compound; symmetry; functional; remark; energy of mixing from SrCaSn2Te4 and SrCaPb2Te4 in the P2/m structure [meV/atom]
SrCaSnPbTe4; P2/m; r2SCAN0; doubtful: it includes the strain energy of another functional's geometry; -2.137